LiZnInP₂ (lithium zinc indium phosphide) in P4̄m2, No. 115 | r²SCAN | calculated Eg 1.4 eV
CoNiPt4 in C2/m | r²SCAN | V/N 14 Å3/atom
(111) intermetallic NbOsIr₂ surface in P4/mmm, No. 123 | r²SCAN | γ_surf 2.8 J/m^2
LiWN2Cl4 in I-4 | r2SCAN+U+rVV10 | formation energy -0.9 eV per atom
K₂FeBr₄ (potassium iron bromide) in P1̄, No. 2 | r2SCAN+U+rVV10 | magnetic moment per atom 0.0 μB/atom
KLiMoO4 in P63 | r2SCANh | formation energy -2.3 eV per atom
Cd₂SnSe₄ (cadmium tin selenide) in P222₁, No. 17 | r2SCAN+rVV10 | density 5.36 g/cm3 | formation energy ΔEcp relative to the most competing phases 30 meV atom⁻¹ | E_coh 2.99 eV per atom
KGaF₄ (potassium gallium fluoride) in Cmc2₁, No. 36 | r²SCAN | density 3.57 g/cm3 | formation energy ΔEcp relative to the most competing phases 32 meV atom⁻¹ | E_coh 4.20 eV per atom
Na₂FeCl₄ (sodium iron chloride) in I4₁/amd, No. 141 | r2SCAN+U | density 2.47 g/cm3 | formation energy ΔEcp relative to the most competing phases 34 meV atom⁻¹
BiSb₃Cl₂ in Pnma, No. 62 | HSEsol | magnetic moment per atom 0.0 μB/atom
CsAuAsSe₃ in C2/m, No. 12 | r2SCAN+rVV10 | first-step gravimetric O₂ capacity 1.9 %
Ni₇O₈ (nickel oxide) in Cmmm, No. 65 | r2SCAN+U | V/N 10 Å3/atom
FeOsO₄ (iron osmium oxide) in P2₁2₁2, No. 18 | r2SCAN+U | formation energy ΔEcp relative to the most competing phases -27 meV atom⁻¹
ZrTaCoB₆ (zirconium tantalum cobalt boride) in Pmma, No. 51 | r²SCAN | formation energy -0.7 eV per atom
Ce₃SiCl₂ in Immm, No. 71 | r²SCAN | V/N 26 Å3/atom
Fe₄NiP (iron nickel phosphide) in P3̄m1, No. 164 | r²SCAN | largest local moment 2.92 μ_B | spontaneous magnetization 1.90 T | abs(P(EF)) 3 % | energy of the lowest non-ferromagnetic order relative to the ferromagnetic state 101 meV per magnetic atom